{"compound": "rhombohedral LiPtF6", "space_group": "R-3", "system": "Sb-on-Pt substitution (Sb(Pt)), 1 out of 4", "method": "PW91", "remark": "doubtful: it includes the strain energy of another functional's geometry", "substitution energy [eV]": -6.4}